{"formula": "monoclinic ZrO2", "case": "Ta_Zr–Y_Zr pair, charge -1, spin 1/2, about C1 symmetry, nucleus: O with 1 Zr at 2.01 Å, 1 Ta at 2.03 Å and 1 Y at 2.29 Å, 2.03 Å from the atom with the most spin", "xc": "r²SCAN on HSE06 geometries", "¹⁷O nuclear quadrupole coupling e²Qq/h [MHz]": -1.62, "Voronoi spin population of the atom [electrons]": 0.030}
{"formula": "rutile TiO2", "case": "Mn_Ti defect, charge +1, spin 2, about C1 symmetry, nucleus: O with 1 Mn at 1.86 Å and 2 Ti at 1.95 to 1.96 Å, 1.86 Å from the atom with the most spin", "xc": "r²SCAN on HSE06 geometries", "remark": "a lower, rearranged state exists", "¹⁷O nuclear quadrupole coupling e²Qq/h [MHz]": -3.88, "Voronoi spin population of the atom [electrons]": 0.021}